Q: What does PBEsol on r²SCAN+rVV10 geometries give for a shorted capacitor of polar (Pca21) ZrO2 (001) between W(110) electrodes (8 cation planes thick, bcc W strained to fit the film, abrupt single-domain model, polarization counted from cubic fluorite, with 1/2 O removed and 1/2 N added for each outermost cation at its top interface) (remark: not checked against measurements; such voltages were far off in lab checks, mostly with the wrong sign)?
A: The built-in potential at zero displacement field (top minus bottom electron barrier) is -0.28 V.